the asymmetric 33.6° grain boundary (-2 -13 5)/(-3 -3 2) (Σ33) in CsCl-type OsAl was studied in DFT-r2SCAN, where its excess volume per unit area equals 0.34 Å, its shortest aluminum-aluminum distance equals 2.58 Å, its shortest Al-Os contact equals 2.39 Å and its shortest osmium-osmium distance equals 2.45 Å.

Within HSE06 on r2SCAN geometries, an O atom (neighbours Ga at 1.88 Å (which has 4 O), Zn at 1.99 Å (4 O), Zn at 2.00 Å (4 O), Zn at 2.05 Å (4 O); 2.63 Å from the defect) at interstitial H (charge 0; as H on metal; nearest metals Zn at 1.7 Å, In at 2.2 Å, Ga at 2.7 Å, Ga at 3.1 Å and Ga at 3.2 Å) in InGaZnO<sub>4</sub> with an amorphous structure (remark: a learned potential made the glass; the structure isn't a minimum in HSE06; this form is never the stable one in HSE06) is found to have a ¹⁷O Fermi contact term of -14.3 MHz, a ¹⁷O hyperfine coupling A<sub>xx</sub> (smallest-magnitude principal value) of -1.7 MHz, an intermediate-magnitude principal value of the ¹⁷O hyperfine tensor of -1.9 MHz and a principal ¹⁷O hyperfine coupling constant of largest magnitude of -39.2 MHz.

the surface reaction SiCl<sub>2</sub>(CH<sub>3</sub>)<sub>2</sub>_ads → SiCl(CH<sub>3</sub>)<sub>2</sub>_ads + Cl_ads on single-crystal Ni(111) was studied in optB88-vdW//rev-vdW-DF2 (remark: not checked against measurements), where its surface reaction energy ΔE, each adsorbate in its own cell equals -1.04 eV.

substitutional copper on an tantalum site in a-Ta<sub>39</sub>Al<sub>14</sub>N<sub>47</sub> (mean value over the sites sampled) was studied in DFT-r2SCAN (remark: not checked against measurements; a learned potential made the glass; some hops differ from the host atom's; sites were chosen for an easy hop of the host's atom), where its solute–vacancy binding energy for an adjacent Ta vacancy (positive = attraction) equals -0.71 eV and its vacancy-assisted diffusion activation energy measured from the Ta self-diffusion value (difference of migration barriers, less the binding to the vacancy) equals -0.43 eV.

wurtzite-structure Ga<sub>0.75</sub>Sc<sub>0.25</sub>N with 8.33% of its cation sites occupied by Y (zero stress, one Ga<sub>32</sub>Sc<sub>12</sub>Y<sub>4</sub>N<sub>48</sub> special quasirandom structure (SQS), single-domain) was studied in DFT-r2SCAN (remark: not checked against measurements), where its second-order elastic constant C11 equals 268 GPa, its second-order elastic constant C12 equals 138 GPa, its second-order elastic constant C13 equals 117 GPa, its second-order elastic constant C33 equals 225 GPa and its second-order elastic constant C44 equals 75 GPa.

Within HSE06 on r2SCAN+rVV10 geometries, layered hexagonal (held flat) Al0.67Sc0.33N with Ga on 16.7% of the cation sites (clamped to the wurtzite phase's (0001) plane at 0% biaxial strain, one quasi-random Al24Sc16Ga8N48 cell) (remark: not checked against measurements) is found to have a total energy difference with respect to the wurtzite-phase film of 268.1 meV per formula unit.

Within r2SCAN+rVV10, a surface Ru atom (bonded to 6 Al and 4 Ru, and to 2 C of the adsorbate; 0.2 Å above the adsorbate-free surface's top heavy atom) beside reacted MgCp2 (split into C5H5Mg (on Al and Ru) and C5H5 (on Ru)) on bare RuAl(110) surface (adsorbed at a surface density of 1.00 × 10¹⁴ per cm²) (remark: other products may be lower) is found to have a smallest bond length d(Ru–Al) of 2.58 Å, a maximum bond distance r<sub>max</sub>(Ru–Al) of 2.73 Å, a shortest Ru-Ru bond distance of 2.95 Å, a longest Ru–Ru bond length of 3.10 Å, a shortest Ru–C bond length to the adsorbate of 2.19 Å and a max. Ru-C bond length (substrate-adsorbate) of 2.21 Å.

Within DFT-r2SCAN, a nitrogen–gallium divacancy in GaN (gallium nitride) (spin magnetic moments of 1 and 2 μB in charge states +3 and +2, respectively) (remark: the spin is unsure; may be a broken-symmetry spin state; one charge would lose its carrier to a band) is found to have a ΔQ (+3/+2) of 1.40 amu^½ Å and a maximum atomic displacement between charge states +3 and +2 of 0.12 Å.